Calculated properties

| compound | system | functional | remark | N↑ − N↓ summed over all Ge atoms [electrons] | N↑ − N↓ summed over all Si atoms [electrons] |
|---|---|---|---|---|---|
| zinc-blende Si0.5Ge0.5 | Si interstitial (Si_i), chemically ordered alloy, defect charge -1, total spin 1/2, approximate point group C1 | hybrid DFT (HSE06) | the state is in doubt; probably depends on the cell's size | 0.48 | 0.52 |